First-principles data

Q: What does r2SCAN give for κ-Hf9W4Ni?
A: The bulk modulus is 154 GPa.

Q: What does r2SCAN give for Ba2AuZn3 in Cm?
A: The density ρ is 7.13 g/cm^3, the energy above the convex hull of competing phases is 63 meV/atom, the cohesive energy Ec is 2.34 eV/atom and the D(EF) is 0.76 per eV per atom.

Task: estimate the r2SCAN result for La11V4O26 in P-1, triclinic (remark: the magnetic order is undecided).
Answer: largest atom-resolved magnetic moment 0.36 μB, saturation magnetization 0.02 T, magnitude of the spin polarisation of the Fermi-level density of states 100 % and E(lowest non-FM order) − E(FM) 0.0 meV per magnetic atom

Q: What does r2SCAN give for the (111) surface of NiZr2S4 in C2/m?
A: The surface formation energy is 0.4 J/m^2.

Task: estimate the r2SCAN result for a neutral O vacancy in BiNbO4 in P-1.
Answer: total magnetic moment change ΔM upon vacancy formation 0.00 μB

Task: estimate the LDA result for SrLaNi8B2 in P6/mmm, hexagonal.
Answer: modulus of rigidity (G) 80 GPa and Young modulus 208 GPa

Q: What does r2SCAN give for HfGe in Pnma?
A: The bulk modulus is 137 GPa.

Q: What does RPBE against the same mixture relaxed again give for Gd3AlO6 in Cmc21, orthorhombic (compare: mixture)?
A: The RPBE energy relative to the mixture of competing phases is -7 meV/atom.

Q: What does G₀W₀@r2SCAN give for In2GeSe in I-42d (start: r²SCAN)?
A: The smallest direct quasiparticle gap from G0W0 on top of r2SCAN is 0.40 eV and the Eg,dir − Eg (G0W0 on r2SCAN) is 0.00 eV.

Task: estimate the r2SCAN result for Nd2Ga2Te in R-3m, rhombohedral.
Answer: density ρ 6.99 g/cm^3, energy above the convex hull of competing phases -57 meV/atom and D(EF) 0.20 per eV per atom

Q: What does r2SCAN give for the (11-20) face of Mn3Fe2 in R-3m, rhombohedral?
A: The surface formation energy is 1.8 J/m^2.

Task: estimate the r2SCAN result for Mg2ScCr3S8 in R-3m, rhombohedral.
Answer: atomic volume 20 Å3/atom

Task: estimate the r2SCAN result for CaGdTh(PO4)3 in P1, triclinic.
Answer: formation energy -3.2 eV/atom

Task: estimate the r2SCAN result for WMoSi4 in P4/mmm.
Answer: net magnetization 0.0 μ_B/atom

Q: What does HSE06 give for Ba3TaAs3O in Pnma?
A: The theoretical smallest direct band-gap energy Eg,dir is 1.68 eV and the theoretical electronic band gap Eg with SOC included is 1.61 eV.

Q: What does r2SCAN give for HfZnGe2 in P4/nmm, tetragonal?
A: The modulus of rigidity (G) is 69 GPa and the Young modulus is 173 GPa.